MACE-MPA-0 (machine-learned potential) run on Al3AuNb2 [R-3m, no. 166] finished: formation energy = -0.41 eV per atom
LAK run on AlMn8Ti3 [P3m1, no. 156] (remark: doubtful: it includes the strain energy of another functional's geometry) finished: formation energy = 0.40 eV per atom
BEEF-vdW run on Al3GaSbPAs2 [Imm2, no. 44], Imm2 configuration, 100% heteroatomic pairs (remark: doubtful: it includes the strain energy of another functional's geometry) finished: formation energy = -0.36 eV per atom
LAK run on Mg2Cu3SbO6 [R-3c] (remark: doubtful: it includes the strain energy of another functional's geometry) finished: formation energy = -1.86 eV per atom
DFT (PBEsol) run on MoCr4N3 [P6_3/mmc, no. 194] (remark: not the ground state; doubtful) finished: formation energy = -0.37 eV per atom
MACE-MPA-0 (machine-learned potential) run on TaNb2Mn3 [I4/mmm], I4/mmm order with 67% unlike pairs finished: formation energy = -0.21 eV per atom
PET-OMAD-S (machine-learned potential) run on CdSn4Se2Te3 [R3m, no. 160] finished: formation energy = -0.35 eV per atom
HSE06 hybrid DFT run on MnNa3O4 [I-42m, no. 121] finished: formation energy = -1.55 eV per atom
HSE06 hybrid DFT run on GaAlBSb3 [Cm], P1 order with 57% unlike pairs finished: formation energy = 0.06 eV per atom
SevenNet-l3i5 (machine-learned potential) run on BaSr4Mg4 [I4/mmm] (remark: doubtful: it relaxed to a cell whose proportions differ from the given one's by over 8%) finished: formation energy = -0.01 eV per atom
MACE-MPA-0 (machine-learned potential) run on PtCo4Ir2GeSi4 [I4mm, no. 107] finished: formation energy = -0.39 eV per atom
TM run on V2SrO6 [P-31m, no. 162] finished: formation energy = -2.58 eV per atom